Computed values

Pb2PdBr6 (P21/c), CB electrons | HSE06 + SOC | (PF/τ)_max (300 K) 8.7 ×10¹⁰ W/(m K² s) | (PF/τ)_max (600 K) 9.0 ×10¹⁰ W/(m K² s) | (PF/τ)_max (900 K) 7.3 ×10¹⁰ W/(m K² s)
chalcopyrite NaPN2 (I-42d) | r2SCAN (remark: signs depend on the cell's orientation) | d14 3.0 pC/N | d36 22.6 pC/N